DFT results

[r2SCAN on r2SCAN+rVV10 geometries] α-cristobalite SiO2(101) surface with 4.9 single silanol groups per nm², surface O atom (bonded to H and Si, and to V of the adsorbate; level with the adsorbate-free surface's top heavy atom) beside the adsorbed product of the step O-VO(OiPr)2* + H → O-VO(OiPr)* + iPrOH (earlier: VO(OiPr)3 binds at O-H and loses OiPr as iPrOH), adsorbed at a surface density of 0.61 × 10¹⁴ per cm² (remark: the product may have lower forms): ground-state partial charge on O from Bader analysis = -1.46 e, Bader charge on O in the core-hole state, including the charge of the hole = -0.94 e
[r2SCAN on r2SCAN+rVV10 geometries] bare (-111) surface of monoclinic ZrO2, surface O atom (bonded to H and 2 Zr; donating an H bond to S; 0.1 Å above the adsorbate-free surface's top heavy atom) beside reacted MeSH (split into CH3S (on Zr) and H (on O)), adsorbed at a surface density of 0.75 × 10¹⁴ per cm² (remark: other products may be lower): ground-state partial charge on O from Bader analysis = -1.33 e, Bader charge on O in the core-hole state, including the charge of the hole = -0.85 e
[r2SCAN on r2SCAN+rVV10 geometries] hydroxylated monoclinic HfO2 (-111) facet with 2.3 terminal OH and 2.3 μ-OH groups per nm², surface O atom (bonded to 3 Hf, and to Ge of the adsorbate; 1.0 Å below the adsorbate-free surface's top heavy atom) beside intact adsorbed GeCl4, adsorbed at a surface density of 0.76 × 10¹⁴ per cm² (remark: at best metastable, as a reacted form is lower): ground-state partial charge on O from Bader analysis = -1.34 e, Bader charge on O in the core-hole state, including the charge of the hole = -0.83 e
[r²SCAN] amorphous HfO2 sandwiched between TiN(001) electrodes, O atom (bonded to 2 Hf at 1.92 to 2.01 Å with an angle of 130°; 2.6 Å from the defect's centre; 4.2 Å into the amorphous HfO2 from the electrode's outer plane) at F on O's site (2.0 Å into the amorphous HfO2 from the electrode's outer plane) in a stack (remark: one small model of the interface; the stack has a lower, rebuilt form): Bader partial charge q of oxygen (ground state) = -1.29 e, on-site electron population difference, core-hole state minus ground state, in bands within ~1 eV of E_F = 0.00
[r²SCAN] amorphous SiO2 capacitor with TaN(001) electrodes and 4.0 excess O atoms per nm², O atom (bonded to 1 Si at 1.64 Å and 1 Ta at 1.91 Å with an angle of 134°; 2.5 Å from the defect's centre; 2.0 Å into the amorphous SiO2 from the electrode's outer plane) at an O vacancy (3.9 Å into the amorphous SiO2 from the electrode's outer plane) in a stack (remark: one small model of the interface): Bader partial charge q of oxygen (ground state) = -1.41 e, on-site electron population difference, core-hole state minus ground state, in bands within ~1 eV of E_F = 0.00
[r2SCAN on r2SCAN+rVV10 geometries] bare Ge(100), with buckled dimers (p(2×2)), O atom (bonded to C, and to Ge of the surface) of intact adsorbed CF3COOH, coverage 0.78 per nm²: ground-state partial charge on O from Bader analysis = -1.17 e, Bader charge on O in the core-hole state, including the charge of the hole = -0.71 e, change in adsorbate Bader electron population from the ground state to the core-hole state (overestimates electron transfer) = 0.46
[r²SCAN] TiN(111)/orthorhombic Hf0.5Zr0.5O2/TiN(111) stack with 5.6 additional O atoms per nm², O atom (bonded to 2 Hf at 2.13 to 2.22 Å and 2 Zr at 2.17 to 2.20 Å; 2.3 Å from the defect's centre; 4.2 Å into the orthorhombic Hf0.5Zr0.5O2 from the electrode's outer plane that the polarization points towards) at an O vacancy (3.9 Å into the orthorhombic Hf0.5Zr0.5O2 from the electrode's outer plane that the polarization points towards) in a stack (remark: one small model of the interface; the oxide has a head-to-head domain wall): Bader partial charge q of oxygen (ground state) = -1.41 e
[r²SCAN] monoclinic gallium sesquioxide, (Be_Ga + V_O) complex, charge state -1, O site with 3 Ga neighbours at 1.84–1.94 Å and Ga site with 6 O neighbours at 1.94–2.07 Å (remark: the vacancy's electrons may be shared out unevenly): average net Bader charge of 2 oxygen atoms at a distance of 1.9 Å from the defect centre = -1.44 e, average net Bader charge of 2 oxygen atoms at a distance of 2.5 Å from the defect centre = -1.30 e, average net Bader charge of 2 gallium atoms at a distance of 2.5 Å from the defect centre = 1.31 e, net Bader charge of one oxygen atom located 2.7 Å from the centre of the defect = -1.44 e, average net Bader charge of 2 oxygen atoms at a distance of 3.1 Å from the defect centre = -1.29 e, net Bader charge of one oxygen atom located 3.3 Å from the centre of the defect = -1.31 e
[r²SCAN] HfZrO4 [Pc], Sc on Hf's site next to Ti on Hf's site, polar orthorhombic phase, Hf and Zr in alternate (001) planes, charge -1, atom: O with 1 Ti at 1.83 Å, 1 Zr at 2.23 Å and 1 Sc at 2.27 Å, 1.8 Å from the defect: ground-state q_Bader(O) = -1.22 e, Bader charge difference Δq of O (defective minus pristine crystal) = 0.10 e
[r²SCAN] hafnon (hafnium(IV) silicate), (P_Si + Si_Hf) complex, charge +1, atom: O with 1 P at 1.51 Å and 1 Hf at 2.10 Å, 1.5 Å from the defect: ground-state q_Bader(O) = -1.48 e, Bader charge difference Δq of O (defective minus pristine crystal) = 0.00 e
[r2SCAN on r2SCAN+rVV10 geometries] amorphous Ta2O5 surface with OH at an areal density of 4.7 nm⁻², O atom (in C2H6AlO; bonded to H and Al) of the adsorbed product of the step O-AlEt2* + H2O → O-AlEt(OH)* + C2H6 (earlier: AlEt3 monomer binds at O-H and loses Et as C2H6), adsorbed at a surface density of 0.79 × 10¹⁴ per cm² (remark: one small patch, and a learned potential made the glass; the surface is metastable, as it has a lower form; the product may have lower forms): ground-state partial charge on O from Bader analysis = -1.44 e, Bader charge on O in the core-hole state, including the charge of the hole = -0.79 e, change in adsorbate Bader electron population from the ground state to the core-hole state (overestimates electron transfer) = 0.11
[r2SCAN on r2SCAN+rVV10 geometries] AlN(0001), with OH on three in four of the top Al atoms and H2O on the rest, surface O atom (bonded to Al, and to B of the adsorbate; level with the adsorbate-free surface's top heavy atom) beside intact adsorbed BCl3, coverage 1.00 per nm² (remark: the slab has an unscreened polarization field; the surface is metastable, as it has a lower form; a bond of the surface opens): ground-state partial charge on O from Bader analysis = -1.64 e, Bader charge on O in the core-hole state, including the charge of the hole = -0.93 e
[r²SCAN] hexagonal lanthanum sesquioxide [P-3m1, no. 164], (F_O + Sr_La) complex, charge state 0, at the O site with 6 La neighbors at 2.73 Å: net Bader charge of one oxygen atom located 3.8 Å from the centre of the defect = -1.38 e, average net Bader charge of 2 oxygen atoms at a distance of 4.1 Å from the defect centre = -1.37 e, net Bader charge of one lanthanum atom located 4.2 Å from the centre of the defect = 2.09 e, average net Bader charge of 2 oxygen atoms at a distance of 5.4 Å from the defect centre = -1.36 e, net Bader charge of one oxygen atom located 6.4 Å from the centre of the defect = -1.36 e
[r²SCAN] cubic yttrium sesquioxide [Ia-3, no. 206], (N_O + V_Y) complex, charge +2, on the Y site with 6 O at 2.25 to 2.33 Å, atom: O with 1 N at 1.27 Å and 3 Y at 2.53 to 2.83 Å, 1.3 Å from the defect: ground-state q_Bader(O) = -0.74 e, Bader charge difference Δq of O (defective minus pristine crystal) = 0.73 e
[r2SCAN on r2SCAN+rVV10 geometries] bare InAs (110) substrate, O atom (in ClMoO2; bonded to Mo, and to In of the surface; one of 2 alike) of the adsorbed product of the step MoO2Cl2 → MoO2Cl* + Cl*, adsorbed at a surface density of 0.64 × 10¹⁴ per cm² (remark: the product may have lower forms): ground-state partial charge on O from Bader analysis = -0.92 e
[r²SCAN] rhombohedral lanthanum aluminium oxide, (N_O + Sr_La) complex, q = +2: net Bader charge of one oxygen atom located 3.8 Å from the centre of the defect = -1.58 e, net Bader charge of one oxygen atom located 4.0 Å from the centre of the defect = -1.56 e, net Bader charge of one oxygen atom located 4.4 Å from the centre of the defect = -1.57 e
[r2SCAN on r2SCAN+rVV10 geometries] bare β-Si3N4(0001), O atom (bonded to C and Ti, and to Si of the surface; one of 2 alike) of intact adsorbed Ti(OiPr)4, coverage 0.67 per nm² (remark: the surface is metastable, as it has a lower form): ground-state partial charge on O from Bader analysis = -1.35 e, Bader charge on O in the core-hole state, including the charge of the hole = -0.81 e, change in adsorbate Bader electron population from the ground state to the core-hole state (overestimates electron transfer) = 0.19
[r2SCAN on r2SCAN+rVV10 geometries] (110) surface of molybdenum with a 2×1 superstructure of oxygen in threefold hollows at half-monolayer coverage, surface O atom (bonded to 3 Mo, and to Hf of the adsorbate; 0.1 Å above the adsorbate-free surface's top heavy atom; one of 2 alike) beside reacted Hf(NEtMe)4 (split into C9H24HfN3 (on Mo and O) and C3H8N (on Mo)), adsorbed at a surface density of 0.55 × 10¹⁴ per cm² (remark: other products may be lower): ground-state partial charge on O from Bader analysis = -1.21 e, Bader charge on O in the core-hole state, including the charge of the hole = -0.81 e, full span of initial-state O 1s XPS shifts within the set of like atoms (highest − lowest) = 0.28 eV
[r2SCAN on r2SCAN+rVV10 geometries] clean Ru(0001), O atom (in C5O5W; bonded to C; one of 3 alike) of the adsorbed product of the step W(CO)6 → W(CO)5* + CO*, adsorbed at a surface density of 0.99 × 10¹⁴ per cm² (remark: the product may have lower forms; a charge-transfer final state, so the main line may lie higher): Bader charge on O in the core-hole state, including the charge of the hole = -0.72 e, change in adsorbate Bader electron population from the ground state to the core-hole state (overestimates electron transfer) = 0.89
[r2SCAN on r2SCAN+rVV10 geometries] hydroxylated (0001) slab of wurtzite ZnO (bridging OH: 5.6 nm⁻²), surface O atom (bonded to 2 Zn, and to In of the adsorbate; 0.1 Å above the adsorbate-free surface's top heavy atom) beside the adsorbed product of the step O-InMe(dmp)* + H2O → O-In(OH)(dmp)* + CH4 (earlier: InMe2(dmp) binds at O-H and loses Me as CH4; dmp = 3-dimethylaminopropyl), adsorbed at a surface density of 0.92 × 10¹⁴ per cm² (remark: the slab has an unscreened polarization field; the product may have lower forms): ground-state partial charge on O from Bader analysis = -1.24 e, Bader charge on O in the core-hole state, including the charge of the hole = -0.79 e
[r²SCAN] corundum (aluminum(III) oxide), (Si_Al + Zr_Al) complex, q = 0: average net Bader charge of 3 oxygen atoms at a distance of 1.9 Å from the defect centre = -1.53 e, average net Bader charge of 3 oxygen atoms at a distance of 2.5 Å from the defect centre = -1.68 e, average net Bader charge of 2 aluminum atoms at a distance of 2.9 Å from the defect centre = 2.51 e, average net Bader charge of 3 oxygen atoms at a distance of 3.1 Å from the defect centre = -1.61 e, average net Bader charge of 3 aluminum atoms at a distance of 3.1 Å from the defect centre = 2.50 e
[r²SCAN] added oxygen atom in amorphous Ti38B25N37, in one cell, at the highest saddle of the easiest endless path, with nearby atoms B 1.39, Ti 1.92, Ti 1.99 Å away (remark: a learned potential made the glass): q_Bader(O) = -1.44 e, est. partial vol. of O = 4.3 Å3, largest displacement of any host atom (here N) = 0.50 Å
[r2SCAN on r2SCAN+rVV10 geometries] bare MgO(100), O atom (bonded to H and C, and to Mg of the surface; donating an H bond to O) of intact adsorbed hexafluoroacetylacetone (enol), coverage 0.71 per nm² (remark: at best metastable, as a reacted form is lower; a bond of the surface opens): ground-state partial charge on O from Bader analysis = -1.27 e, Bader charge on O in the core-hole state, including the charge of the hole = -0.73 e, change in adsorbate Bader electron population from the ground state to the core-hole state (overestimates electron transfer) = 0.21
[r2SCAN on r2SCAN+rVV10 geometries] clean Pt(111), O atom (bonded to 3 Pt of the surface) of the adsorbed product of the step OH* → O* + H* (earlier: OH is adsorbed alone), adsorbed at a surface density of 0.94 × 10¹⁴ per cm² (remark: the program warned about the relaxation's electronic state; the product may have lower forms): ground-state partial charge on O from Bader analysis = -0.71 e, Bader charge on O in the core-hole state, including the charge of the hole = -0.60 e, change in adsorbate Bader electron population from the ground state to the core-hole state (overestimates electron transfer) = 0.89